First-principles data

An ordered monolayer of the alkene C13H24 (Ge-H* + R-CH=CH2 → Ge-CH2CH2R*, R = undec-10-enyl) on Ge(100)-(2×1), with one H on each dimer atom (3.13 molecules per nm², 1 per cell) was studied in optB88-vdW on rev-vdW-DF2 geometries (remark: not checked against measurements), where its reaction energy per molecule (from the uncoated surface and the gas, negative if favourable) equals -2.60 eV.
Within r2SCAN+rVV10//rev-vdW-DF2, the reaction SiH3Cl* → SiH2Cl* + H* on Si-terminated NiSi2(111) precovered with 5.2 CH2CHCH2 per nm² (1.15 nm² cell) (remark: the same calculation in rev-vdW-DF2 missed its lab check on clean surfaces' barriers; the layer has a lower arrangement that the search missed; the surface itself rearranges; the layer rearranges into a higher form than its reference, and a lower one may exist; the search may have missed a lower arrangement of the layer) is found to have an energy of the transition state relative to the gas-phase reactant of 0.94 eV and an energy of the transition state less that on the clean surface, both relative to the gas of 0.67 eV.
Within HSE06 on r2SCAN geometries, an O atom (bonded to 3 In at 2.04 to 2.23 Å) in amorphous In-Ga-Zn oxide (In:Ga:Zn = 4:1:1) (defect-free, quenched sample 6) (remark: such values missed their lab check; a learned potential made the glass) is found to have a quadrupole coupling C_Q of ¹⁷O of 5.52 MHz.
Within LAK on r2SCAN geometries, a Zn atom (bonded to 4 O; 3.53 Å from the defect) (the higher in coupling of 2 such) at an O vacancy (charge 0; the missing O was bonded to 3 In; nearest metals In at 1.9 Å, In at 2.0 Å, In at 2.6 Å, Ga at 2.7 Å and Ga at 3.2 Å) in amorphous In-Ga-Zn oxide (In:Ga:Zn = 2:1:3) (remark: such values missed their lab check; a learned potential made the glass; the sign means little, as η is near 1) is found to have a quadrupole coupling C_Q of ⁶⁷Zn of 26.2 MHz.
Within r2SCAN+rVV10, the short-circuited WN/wz-Al0.86B0.14N/WN heterostructure (N-terminated electrodes, all layers (0001)-oriented) (8 cation planes thick, ordered alloy with zigzag chains of the rarer cation, NiAs-type WN strained to fit the film, abrupt single-domain model) (remark: the same calculation in HSE06 missed its lab check; the electrode is strained by up to 5.5%; an electrode reconstructed) is found to have an electron barrier (interface that the polarization points away from) of 4.25 eV, an electron barrier (interface that the polarization points toward) of 4.77 eV, a hole barrier (interface that the polarization points away from) of 0.90 eV and a hole barrier (interface that the polarization points toward) of 0.38 eV.
Within r2SCAN ΔSCF on r2SCAN+rVV10 geometries, an O atom (in C2F3O2; bonded to C, and to Y of the surface) of the adsorbed product of the step OH* + CF3COOH → O2CCF3* + H2O on hydroxylated bixbyite Y2O3(111), with 3.1 bridging OH per nm² (coverage 0.52 per nm²) (remark: its lab check passed, but had no case like this; the product may have lower forms) is found to have an initial-state part of the O 1s shift (relative to the substrate's own line) of 2.32 eV.
Within rev-vdW-DF2, the band of the rock of SiH2 bonded to two O (mixed with the skeletal bend at SiH2 bonded to two O; one mode per cell) at the reacting site after the step O-SiH3* + H2O → O-SiH2(OH)* + H2 (earlier: SiH3(NiPr2) binds at O-H and loses NiPr2 as HNiPr2) on amorphous InGaZnO4 with 6.9 OH per nm² (1.2 nm² cell) (remark: such values missed their lab check in r2SCAN+rVV10; one small patch, and a learned potential made the glass; the product may have lower forms) is found to have a harmonic wavenumber of 709 cm-1.
Within r2SCAN+rVV10, the antipolar Pbca phase of Hf0.5Zr0.5O2 with La substituted on 12.5% of the cation sites and 3.12% of the O sites vacant for charge compensation (clamped to the polar phase's (001) plane at -2% biaxial strain, in its own lowest orientation, one quasi-random Hf14Zr14La4O62 cell) (remark: not checked against measurements) is found to have a shortest edge of the pseudocubic cell of 5.009 Å, a middle edge of the pseudocubic cell of 5.182 Å and a longest edge of the pseudocubic cell of 5.314 Å.
the gas-phase reaction of (η5-C5H5)Ni(NO) with HCl to form NiCl(NO) and C5H6 was studied in ωB97X-D3(BJ) (remark: spin-contaminated), where its Ni-Cl distance (new bond in the first product) equals 2.07 Å, its Ni-Cl Mayer bond order (new bond in the first product) equals 1.08 and its Hirshfeld charge on the Ni in the first product equals 0.26 e.
the aqueous cleavage of the Hf-O bond of Hf(OH)3-OTi(OH)3 (a cluster model of doped or mixed HfO2) by acid hydrolysis with H3O⁺ (3 further explicit waters, etchant at 1 mol/L, hydrolysis) was studied in ωB97M-V/C-PCM//B3LYP-D4 (remark: this method missed its lab check; the metal has fewer neighbors than in many solids, so may react far more easily than its film; the metal may hold too few waters; ωB97M-V's barriers on metals are below measured ones; forms with a further bridge, which can be much lower, were left out), where its Gibbs energy barrier at 25 °C (largest rise from the reactants or any minimum reached first) equals 68.2 kJ/mol and its log10 of the Eyring rate per bond in s⁻¹ (25 °C, 1 mol/L of etchant) equals 0.8.
Within r2SCAN+rVV10, the band of the C-H stretch of CH bonded to two C and Hf (10 modes per cell) at the reacting site after the step O-H* + HfCp2Cl2 → O-Hf(C5H5)2Cl* + HCl on α-cristobalite SiO2(101) with 4.9 single silanols per nm² (1.6 nm² cell) (remark: the product may have lower forms) is found to have a mean length of the stretching bonds of 1.080 Å and a Cartesian force constant between the bond's two atoms (along the bond) of 33.9 eV/Å².
Zn replacing Al next to Zr replacing Al (Zn_Al–Zr_Al) in 2H-aluminum nitride (charge -1, spin 1/2, about Cs symmetry, nucleus: N with 3 Al at 1.86 to 1.87 Å and 1 Zr at 2.26 Å, 2.26 Å from the atom with the most spin) was studied in HSE06, where its net p spin on the atom (in its PAW sphere) equals 0.004 electrons.
the bimolecular gas-phase abstraction step GeH3 + SiF4 → GeH3F + SiF3 was studied in ωB97M-V//ωB97X-D3(BJ), where its Eckart tunneling factor at the highest transition state (100 °C) equals 1, its Eckart tunneling factor at the highest transition state (200 °C) equals 1, its Eckart tunneling factor at the highest transition state (300 °C) equals 1 and its Eckart tunneling factor at the highest transition state (400 °C) equals 1.
The recoil ejection of HfBr from the surface of Br-modified a-HfO2 (O → 2 Br, 0.8 per nm²), initially bare (kick along the outward normal to the group HfBr as a whole with ligands that it shared with its neighbours, which has 5 Hf-O and 1 Br-Hf bonds to the surface and whose Hf lies 1.65 Å below the highest atom, 1.19 nm² cell at 0 K) was studied in HSE06 on r2SCAN geometries (remark: not checked against measurements; a learned potential made the glass), where its frozen-atom removal energy (to take neutral HfBr far away with every atom frozen) equals 20.26 eV.
Within PBEsol on r2SCAN geometries, antimony interstitial in amorphous Ru46W28N26 (relaxed from the largest voids, mean over sites) (remark: the same calculation in r2SCAN missed its lab check; a learned potential made the glass; single hops understate the barrier to diffusion) is found to have a barrier of the easiest single hop of 1.72 eV.
Within r2SCAN, a •N≡Ga3 dangling bond with an added Cl, near the interface of Si3N4 on polar-face Al0.25Ga0.75N (1.0 Å into the Al0.25Ga0.75N from interface 2, the N face, (000-1), of Al0.25Ga0.75N against Si3N4) (remark: one site in one model; a lower structure may be missing; the passivant also bonds to other atoms; the same calculation in HSE06 missed its lab check) is found to have a transition level above valence band of Al0.25Ga0.75N (+1/0) of 0.78 eV.
Within rev-vdW-DF2, a substitutional Pd atom in the top layer of Ti(0001) (remark: this method missed its lab check on pure metals; magnetic, but relaxed without spin) is found to have a substitution energy (Pd taken from solid Pd, Ti returned to solid Ti) of -1.40 eV and a segregation energy (from the like site 4.5 Å deep, negative if this site is favored) of -0.40 eV.
Within optB88-vdW//rev-vdW-DF2, the decomposition of surface-bound Al(CH2CHCH2)(C2H5) to surface-bound Al(CH2CHCH2) and C2H5 on aluminum-terminated NiAl(100) (remark: the same calculation in rev-vdW-DF2 missed its lab check; the barrier may be far too high, as the path may not begin at the reactant's lowest pose) is found to have an activation barrier from the adsorbed reactant of 0.99 eV.
Within r2SCAN, a Zn atom (bonded to 4 O; 3.44 Å from the defect) at an O vacancy with one H 2.4 Å away (charge -1; as H on metal; the missing O was bonded to 2 In and 2 Zn; the metals nearest to the vacant site are In at 1.8 Å, Zn at 2.2 Å, In at 2.4 Å, Zn at 2.4 Å and Zn at 3.5 Å) in a-InZnO (In:Zn = 1:2) (remark: such values missed their lab check; a learned potential made the glass; it may ionize in a larger cell; metals trap two of the electrons, and in HSE06 such forms are almost never as stable as charge +1) is found to have a quadrupole coupling C_Q of ⁶⁷Zn of 15.8 MHz and a field-gradient asymmetry η of 0.64.
the bcc W Σ3 (111)[1-10] symmetric tilt GB with Al at the boundary (substituting for W, 1.44 solute atoms per nm²) was studied in LAK + Landauer transport (remark: the same calculation in r2SCAN missed its lab check on pure metals' clean boundaries; the functionals differ widely on the added resistance; may not be converged), where its specific resistance added to the clean boundary's equals 0.28 fΩ m², its specific resistance equals 1.95 fΩ m², its mean electron reflection probability equals 59.0 % and its Landauer conductance per area equals 0.3022 ×10¹⁵ S/m².
Within DD-PBE0 on HSE06 geometries, Os on Si's site in beta-Si3N4 in P63/m (charge +1, spin 1/2, about Cs symmetry, nucleus: Si with 4 N at 1.73 to 1.75 Å, 3.26 Å from the atom with the most spin, mean of 2 alike) is found to have a net spin on the atom (in its Voronoi cell) of 0.008 electrons.
an extra Ni atom in amorphous Al2SiO5 (Fermi level at mid-gap) was studied in DD-PBE0 on r2SCAN geometries (remark: not checked against measurements; a learned potential made the glass), where its most stable charge state equals 2 e.
the reaction Si3H8(a) + Br(a) → SiH3SiH2SiH2(a) + HBr(a) on Si-terminated (112) tetragonal MoSi2 precovered to 6.5 Br per nm² (1.24 nm² cell) was studied in harmonic transition-state theory on optB88-vdW//rev-vdW-DF2 (remark: the same calculation in rev-vdW-DF2 missed its lab check on clean surfaces' barriers; the surface itself rearranges; the layer has a lower arrangement that the search missed; the barrier may be too high, as the path starts above the reactants' lowest state; the layer rearranges into a higher form than its reference, and a lower one may exist), where its log10 of the forward rate constant in s⁻¹ (200 °C, per site at unit coverages) equals -14.6, its log10 of the forward rate constant in s⁻¹ (300 °C, per site at unit coverages) equals -10.0 and its log10 of the forward rate constant in s⁻¹ (400 °C, per site at unit coverages) equals -6.7.
Within DD-RSH-CAM, Mn in an interstitial position (Mn_i) in B20 ruthenium monosilicide (remark: an unsure finite-size correction; a lower state may be missing; spin-orbit coupling matters here, and is left out; less sure for a partly filled d or f shell; a charge may not be stable; this method missed its lab check) is found to have a transition level above valence band (+2/+1) of 0.17 eV, a transition level below conduction band (+2/+1) of 0.29 eV, a transition level above valence band (+1/0) of 0.21 eV, a transition level below conduction band (+1/0) of 0.26 eV, a transition level above valence band (0/-1) of 0.24 eV and a transition level below conduction band (0/-1) of 0.23 eV.
the dissociation of SiHOC(CF3)(CHC(CF3)(O))* into hfac* and SiH* on the Ir(100) surface (hfac: hexafluoroacetylacetonate) was studied in r2SCAN+rVV10//rev-vdW-DF2 (remark: the same calculation in rev-vdW-DF2 missed its lab check), where its activation barrier from the adsorbed reactant equals 0.44 eV.
Within r2SCAN, a Zn atom (with a share of the trapped electrons; neighbours O at 1.97, 1.98 and 2.06 Å; nearest metal In at 2.60 Å; 1.74 Å from the defect) at an O vacancy (charge 0; the missing O was bonded to 1 In and 2 Zn; nearest metals In at 1.3 Å, Zn at 1.7 Å, Zn at 2.7 Å, Zn at 2.8 Å and Zn at 3.2 Å) in amorphous InGaZnO_x (In/Ga/Zn molar ratio 5/1/6) (remark: not checked against measurements; a learned potential made the glass; includes a lasting rearrangement of the glass; with the core hole its sign may differ) is found to have an initial-state Zn 1s binding-energy shift (relative to its element's mean in the defect-free film) of 0.72 eV and an initial-state Zn 1s binding-energy shift (relative to the same atom without the defect) of 0.95 eV.
Within transition-state theory on r2SCAN+rVV10, a single Ti adatom at an A step (with a square microfacet) of Os(0001) (remark: this method missed its lab check on barriers; the program warned about an electronic state; the prefactor is assumed, and may be tenfold off) is found to have a rate per path of descending the step by exchange (25 °C) of 2.1e-05 s⁻¹, a rate per path of descending the step by exchange (100 °C) of 0.061 s⁻¹, a rate per path of descending the step by exchange (250 °C) of 550 s⁻¹ and a rate per path of descending the step by exchange (400 °C) of 86000 s⁻¹.
Within r2SCAN+rVV10, the RuO2(110)-supported Cu_6 cluster (bare support) (lowest form found, unreacted with the surface) (remark: this method missed its lab check; the slab's magnetism may be an artefact) is found to have a binding energy per atom against isolated adatoms (positive if bound) of 0.81 eV and an energy to detach one atom as an isolated adatom of 0.67 eV.
Within B3LYP-D4/C-PCM, the first intermediate in the aqueous cleavage of the Si-Si bond of Si(OH)3-Si(SiH3)3 (a cluster model of silicon) by water (3 further explicit waters, in pure water, associative path; at this point: adduct) is found to have a Si-Si distance (bond to the leaving group) of 2.355 Å.
The recoil ejection of F from the surface of initially bare diamond(100), with symmetric dimers (2×1), then modified (added F: 15.8 per nm²) (kick along the outward normal to the F atom, which has 1 F-C bond to the surface and is outermost, 1.01 nm² cell at 0 K) was studied in r2SCAN, where its length of its F-C bond to the surface (before the kick) equals 1.36 Å and its Bader charge of the kicked F (before the kick) equals -0.63 e.
solid Fe2(acac)3(hfac)2 (molecular crystal, space group P-1, 2 formula units per primitive cell, an ordered model of a disordered crystal) was studied in rev-vdW-DF2 (remark: this method missed its lab check on differences between like compounds; this functional's sublimation energies depend on the pseudopotentials), where its static sublimation energy (no vibrations) equals 163.1 kJ/mol, its sublimation enthalpy at 298 K (estimated as the static energy minus 2RT) equals 158.1 kJ/mol, its energy to separate the crystal into unrelaxed molecules equals 176.6 kJ/mol and its energy change of a free molecule on relaxing from its shape in the crystal equals -13.5 kJ/mol.
the decomposition of adsorbed CoH(PF3)4 to adsorbed Co(PF3)4 and adsorbed H on silicon-terminated CoSi2(111) with 6.1 preadsorbed silicon atoms per square nanometer (1.49 nm² cell) was studied in rev-vdW-DF2 (remark: this method missed its lab check on clean surfaces' barriers; the barrier may be too low, as DFT didn't follow the whole path), where its activation barrier from the adsorbed reactant equals 0.41 eV and its energy of the transition state relative to the gas-phase reactant equals -0.25 eV.